| crystal | symmetry | theory | ν_NQR(⁷⁹Br) [MHz] |
|---|---|---|---|
| Ta2OTe4Br10 | P-1 | r2SCAN+D4 | 78.2 |
| AuOBr | P21/c | r2SCAN+D4 | 267.3 |
| NBrO3 | C2 | r2SCAN+D4 | 556.22 |